Computed values

When CuNiO2 (R-3m, no. 166) is calculated with vdW-DF-C09 (remark: doubtful: it includes the strain energy of another functional's geometry), the ΔHf is -0.92 eV per atom. When NbV4Rh5 (P4/mmm, no. 123) is calculated with AM05 (remark: doubtful: it includes the strain energy of another functional's geometry), the ΔHf is -0.36 eV per atom. We ran PBEsol on Sr5PbSe6 (P-31m) and found that its ΔHf is -1.73 eV per atom. When Fe3Ni2 (P4/mmm, no. 123) is calculated with PBEsol, the ΔHf is -0.02 eV per atom. We ran r2SCAN on Na3NbO8 (I-42m, no. 121) and found that its ΔHf is -1.46 eV per atom. When SnPtTe4 (Imma, no. 74) is calculated with PBEsol, the ΔHf is -0.21 eV per atom. We ran PET-OMAD-S (machine-learned potential) on La3RuPb (Pm-3m, no. 221) and found that its ΔHf is -0.39 eV per atom. We ran SCAN on NaLaZr2O6 (P4/mmm) (remark: doubtful: it includes the strain energy of another functional's geometry) and found that its ΔHf is -3.52 eV per atom. We ran PBEsol on CrPt9Ag2 (P4/mmm, no. 123) and found that its ΔHf is -0.06 eV per atom. When MgS (Fm-3m) is measured, the formation enthalpy is -346 kJ/mol (298.15 K). We ran LDA on magnesium monosulfide (MgS) (F-43m, no. 216) and found that its ΔHf is -1.51 eV per atom. When carbon diselenide (CSe2) (P-3m1, no. 164) is calculated with vdW-DF2, the ΔHf is 1.46 eV per atom. We ran PET-MAD-S 1.6 (machine-learned potential) on Sc3GaAlSb5 (Imm2, no. 44) and found that its ΔHf is -0.42 eV per atom. When TiWIr6 (P-6m2, no. 187) is calculated with TPSS (remark: doubtful: it includes the strain energy of another functional's geometry), the ΔHf is -0.56 eV per atom. When CrGe2 (P6222, no. 180) is calculated with PET-OMat-S (machine-learned potential), the ΔHf is 0.12 eV per atom. We ran r2SCAN+rVV10 on C3H3BrN2O3 (P21/m) and found that its ΔHf is -0.12 eV per atom. We ran r2SCAN+D3(BJ) on Sb3InTe6 (R-3m, no. 166) (R-3m order with 17% unlike pairs) and found that its ΔHf is -0.20 eV per atom. We ran rev-vdW-DF2 on ZrHfSe2Te2 (P2/m, no. 10) and found that its ΔHf is -1.12 eV per atom. When Ni2BiCuIn8 (P422, no. 89) is calculated with r2SCAN, the ΔHf is 0.00 eV per atom. When CuPbF6 (P-3, no. 147) is calculated with PBEsol (remark: doubtful), the ΔHf is -1.73 eV per atom. We ran LDA on Sr4PbS5 (I4/mmm, no. 139) and found that its ΔHf is -2.11 eV per atom. When KInSe2 (I-42d, no. 122) is calculated with LDA (remark: doubtful: it relaxed to a cell whose proportions differ from the given one's by over 8%), the ΔHf is -0.85 eV per atom. We ran N12 on MnGe4Se5 (I4, no. 79) (remark: not the ground state) and found that its ΔHf is -0.15 eV per atom. When Hf4Ru5Ga (P4/mmm, no. 123) is calculated with MACE-MPA-0 (machine-learned potential), the ΔHf is -0.74 eV per atom. When MnMoSe3Te (Pm, no. 6) is calculated with r2SCAN+rVV10 (remark: doubtful: it includes the strain energy of another functional's geometry), the ΔHf is -0.43 eV per atom.